## Y on the Hf sublattice at the 180° domain boundary on (010) in polar orthorhombic Hf0.5Zr0.5O2 (Pca2_1, No. 29), tetragonal pattern kept, polar layers in register, cation planes ordered alternately along c, -1% biaxial strain transverse to the polar axis, charge -1, defect at (0, 0, 0) (non-polar parent cell), 1 defect per 53 Å² of wall, path with O staying inside its cation tetrahedron
r2SCAN on r2SCAN+rVV10 geometries results
remark: not checked against measurements; the wall slides freely from some places; uncorrected for its images' field, which can attract the wall
largest overall uphill energy for the domain wall to get past the defect, easier of the two directions: 0.350 eV
overall activation energy for the domain wall to cross the defect, harder direction: 0.485 eV

## wurtzite ZnO with a pair of Mg atoms on Zn sites at the 180° domain wall on (21-30), kinked IDB*, kink spacing 2½ cells, migrating by kink motion, charge state 0, defect at fractional coordinates (0.333, 0.667, 0) and (-0.667, -0.333, 0) of the nonpolar parent cell, one defect per 89 Å² of wall
LDA on r2SCAN+rVV10 geometries results
remark: not checked against measurements
largest overall uphill energy for the domain wall to get past the defect, easier of the two directions: 0.557 eV
overall activation energy for the domain wall to cross the defect, harder direction: 0.558 eV
ΔE‡ for motion of the undefected domain wall, same area of wall: 0.524 eV